DFT results

Within PET-OMAD-S (machine-learned potential), the yttrium copper selenide YCuSe₂ [C2/m, No. 12] (remark: without LO-TO splitting) is found to have a highest-frequency Γ mode without LO–TO splitting of 207 cm⁻¹.
Within PBEsol, the Ag-Al compound Ag₄Al₃ [Immm, No. 71] ((001) biaxial strain, ε = -1%) (remark: without LO-TO splitting) is found to have a highest-frequency Γ mode without LO–TO splitting of 284 cm⁻¹.
Within r2SCAN, Sn6SiC [P3m1] (-0.75% biaxial strain in the (0001) plane) (remark: without LO-TO splitting) is found to have a highest-frequency Γ mode without LO–TO splitting of 532 cm⁻¹.
Within PET-MAD-S 1.6+D3(BJ) (machine-learned potential), the magnesium cadmium zinc sulfide Mg₃CdZn₂S₆ [P3m1, No. 156] (remark: without LO-TO splitting) is found to have a highest-frequency Γ mode without LO–TO splitting of 417 cm⁻¹.